Relaxed structures from a DFT study of the etch step (*Ge)(*GeH)2Ge(OH) + H2O(g) + H2O(g) → (*Ge)(*GeH)Ge(OH)2 + *GeH2 + H2O(g) (H2O breaking the Ge-Ge chain bond, with a second H2O as the proton's relay) on Ge(110), with one H on each top Ge atom

They can include metastable forms, forms that only their symmetry keeps from distorting, and reference structures, such as a clean host or a free molecule. Many lattices were held, and may come from another functional. Learned potentials proposed many of the starting structures, and made any amorphous part.

A slab (60 Ge, 26 H and 2 O atoms), relaxed in r2SCAN+rVV10 with the first 24 atoms held:
88
Lattice="11.9997 0 0 0 11.3135 0 0 0 27.5" pbc="T T F"
H 2 0.518 6
H 6 0.518 6
H 10 0.518 6
H 0 3.724 6
H 4 3.724 6
H 8 3.724 6
H 2 6.175 6
H 6 6.175 6
H 10 6.175 6
H 0 9.381 6
H 4 9.381 6
H 8 9.381 6
Ge 2 1.414 7.253
Ge 6 1.414 7.253
Ge 10 1.414 7.253
Ge 0 2.828 7.253
Ge 4 2.828 7.253
Ge 8 2.828 7.253
Ge 2 7.071 7.253
Ge 6 7.071 7.253
Ge 10 7.071 7.253
Ge 0 8.485 7.253
Ge 4 8.485 7.253
Ge 8 8.485 7.253
Ge 5.997 0.002 9.247
Ge 9.993 0.002 9.23
Ge 0.008 4.235 9.232
Ge 4.004 4.235 9.25
Ge 7.997 4.244 9.241
Ge 10.009 5.646 9.228
Ge 2.001 5.658 9.238
Ge 5.997 5.659 9.237
Ge 4.001 9.902 9.238
Ge 7.998 9.9 9.238
Ge 11.992 9.91 9.23
Ge 2.002 11.311 9.239
Ge 2.007 1.397 11.245
Ge 9.997 1.407 11.228
Ge 0.009 2.81 11.219
Ge 7.999 2.821 11.235
Ge 1.979 7.11 11.207
Ge 5.996 7.081 11.225
Ge 10.011 7.055 11.219
Ge 3.995 8.501 11.241
Ge 8.018 8.461 11.217
Ge 11.989 8.523 11.236
Ge 6.011 1.4 11.266
Ge 3.999 2.817 11.256
Ge 9.99 0.004 13.23
Ge 0.01 4.234 13.194
Ge 7.957 4.234 13.229
Ge 3.957 4.295 13.202
Ge 10 5.606 13.191
Ge 1.966 5.711 13.19
Ge 5.973 5.665 13.211
Ge 8.049 9.813 13.245
Ge 0.018 9.945 13.243
Ge 6.052 11.222 13.225
Ge 2.043 0.039 13.286
Ge 4.008 9.884 13.267
Ge 9.988 1.496 15.163
Ge 0.002 2.831 15.182
Ge 5.987 7.044 15.213
Ge 10.042 6.997 15.165
Ge 1.968 7.119 15.193
Ge 8.04 8.345 15.217
Ge 4 8.452 15.239
Ge 11.969 8.484 15.184
Ge 2.029 1.486 15.272
Ge 7.953 2.861 15.253
Ge 6.397 0.955 15.411
Ge 3.61 3.326 15.398
H 2.811 4.412 16.137
O 4.811 0.735 16.232
H 4.928 3.225 16.164
H 10.03 0.588 16.433
H 11.947 3.757 16.424
H 5.971 6.106 16.446
H 10.102 6.096 16.423
H 1.977 0.613 16.543
H 7.995 3.742 16.517
H 1.892 6.251 16.469
H 8.131 9.125 16.536
H 3.995 9.336 16.507
H 11.922 9.354 16.465
H 8.202 0.068 16.647
O 7.246 11.248 16.625
H 5 0.406 17.121

A slab (60 Ge, 26 H and 2 O atoms), relaxed in r2SCAN+rVV10 with the first 24 atoms held:
88
Lattice="11.9997 0 0 0 11.3135 0 0 0 27.5" pbc="T T F"
H 2 0.518 6
H 6 0.518 6
H 10 0.518 6
H 0 3.724 6
H 4 3.724 6
H 8 3.724 6
H 2 6.175 6
H 6 6.175 6
H 10 6.175 6
H 0 9.381 6
H 4 9.381 6
H 8 9.381 6
Ge 2 1.414 7.253
Ge 6 1.414 7.253
Ge 10 1.414 7.253
Ge 0 2.828 7.253
Ge 4 2.828 7.253
Ge 8 2.828 7.253
Ge 2 7.071 7.253
Ge 6 7.071 7.253
Ge 10 7.071 7.253
Ge 0 8.485 7.253
Ge 4 8.485 7.253
Ge 8 8.485 7.253
Ge 9.992 0.004 9.231
Ge 0.002 4.239 9.233
Ge 4.007 4.239 9.234
Ge 7.997 4.237 9.246
Ge 2.001 5.657 9.235
Ge 6.003 5.659 9.237
Ge 10 5.651 9.233
Ge 4.009 9.903 9.234
Ge 7.998 9.901 9.245
Ge 11.987 9.91 9.227
Ge 2.002 11.301 9.23
Ge 5.999 0.008 9.262
Ge 2.01 1.389 11.227
Ge 9.998 1.397 11.237
Ge 0.012 2.8 11.211
Ge 3.997 2.816 11.224
Ge 7.996 2.808 11.243
Ge 1.982 7.132 11.183
Ge 6.015 7.08 11.225
Ge 10.003 7.058 11.228
Ge 4.014 8.5 11.233
Ge 8.018 8.488 11.247
Ge 11.982 8.52 11.227
Ge 6.004 1.392 11.302
Ge 3.916 4.338 13.119
Ge 0.018 4.232 13.175
Ge 7.955 4.205 13.244
Ge 5.971 5.649 13.199
Ge 9.996 5.585 13.183
Ge 1.944 5.739 13.154
Ge 0.018 9.916 13.245
Ge 10.006 11.311 13.248
Ge 2.04 0.006 13.251
Ge 8.033 9.837 13.299
Ge 4.016 9.873 13.264
Ge 6.027 11.264 13.32
Ge 2.085 1.46 15.215
Ge 10.085 1.494 15.18
Ge 0.088 2.847 15.172
Ge 3.779 3.186 15.218
Ge 5.997 7.018 15.205
Ge 10.057 6.964 15.157
Ge 1.987 7.083 15.191
Ge 8.055 8.308 15.233
Ge 4.012 8.429 15.229
Ge 11.984 8.451 15.191
Ge 8.047 2.838 15.282
H 5.263 2.864 15.444
Ge 6.435 0.986 15.544
H 3.419 4.18 16.332
H 10.139 0.585 16.447
H 0.055 3.764 16.42
H 1.941 6.144 16.419
H 5.965 6.079 16.437
H 10.118 6.061 16.414
H 2.08 0.616 16.505
H 8.088 3.758 16.518
H 4.009 9.329 16.489
H 11.929 9.328 16.468
H 8.323 11.248 16.518
O 4.998 0.869 16.628
H 8.153 9.015 16.592
O 7.365 11.146 16.571
H 5.249 0.235 17.315
